First-principles data

Task: estimate the DFT (r2SCAN) result for CsLa4Al2Si8 (P-3m1).
Answer: shear modulus 39 GPa and Young's modulus 97 GPa